TiTaNbC3 (Cm), neutral Nb vacancy, under +0.75% of biaxial strain in the (10-10) plane, 24-atom cell by LDA → average DOS within approximately ±0.4 eV of the Fermi level 0.254 states/eV per atom
Cr3Si-type AlMo$_{3}$, Mn substitutional on Al, 1/8 substitution by PBE → average DOS within approximately ±0.4 eV of the Fermi level 0.528 states/eV per atom, spin polarization around the Fermi energy 7.68 %, net spin magnetization integrated over the cell 3.301 μB, largest on-site spin moment 2.800 μB
orthorhombic NbHfC$_{2}$ (Pmmn, orthorhombic), neutral Hf vacancy, 32 atoms per supercell by LDA → average DOS within approximately ±0.4 eV of the Fermi level 0.276 states/eV per atom
trigonal Ta$_{4}$CN (P$\bar{3}$m1, trigonal), Nb substitutional on Ta (next to 3 C), 1/16 substitution by PBEsol → average DOS within approximately ±0.4 eV of the Fermi level 0.356 states/eV per atom
L21 InAu$_{2}$Lu, Mg substitutional on In, 1/8 substitution by r²SCAN → average DOS within approximately ±0.4 eV of the Fermi level 0.375 states/eV per atom
orthorhombic PtSi (Pnma), (010) surface, 7.3 Å film by LDA → average DOS within approximately ±0.4 eV of the Fermi level 0.406 states/eV per atom
Si3C2Ge (P21), Bi substituting for Ge, 1 in 4 by LDA → average DOS within approximately ±0.4 eV of the Fermi level 0.140 states/eV per atom
monoclinic ordered W$_{0.6}$Mo$_{0.4}$Si$_{2}$ (C2/m, monoclinic), neutral Mo vacancy, 30 atoms per supercell by SCAN (remark: doubtful: the average over energy may be far from the value at the Fermi level itself, and can even change the other way) → average DOS within approximately ±0.4 eV of the Fermi level 0.135 states/eV per atom